First-principles data

| compound | symmetry | functional | net spin moment [Bohr magnetons per atom] |
|---|---|---|---|
| Y5Ga2Sn | I4/mcm, tetragonal | r2SCAN | 0.1 |